DFT results

Compound  Space group  Method  Remark  Result
ordered AlSb₀.₅As₀.₅  I4̄2d  r2SCAN+rVV10  -  maximum phonon frequency 375 cm-1; highest long-wavelength LO phonon frequency ω_LO 371 cm-1; average phonon wavenumber 219 cm-1; equivalent Debye temperature for the first phonon frequency moment 420 K; largest gap in the vibrational density of states (VDOS) 104 cm-1; E_ZPE 40.7 meV atom⁻¹
La₅Mo₄O₁₆  P1  r2SCAN+U  -  maximum phonon frequency 763 cm-1; average phonon wavenumber 324 cm-1; equivalent Debye temperature for the first phonon frequency moment 621 K; largest gap in the vibrational density of states (VDOS) 16 cm-1; E_ZPE 60.2 meV atom⁻¹; specific heat at constant volume at 298 K 0.372 J g⁻¹ K⁻¹
Ca₂NiO₆Pt  P2₁/c  r2SCAN+U  may be too low, without LO-TO splitting  maximum phonon frequency 611 cm-1
Ge2P2S6  Pc  r2SCAN+rVV10  -  maximum phonon frequency 618 cm-1; highest long-wavelength LO phonon frequency ω_LO 618 cm-1; average phonon wavenumber 249 cm-1; equivalent Debye temperature for the first phonon frequency moment 477 K; largest gap in the vibrational density of states (VDOS) 94 cm-1; E_ZPE 46.3 meV atom⁻¹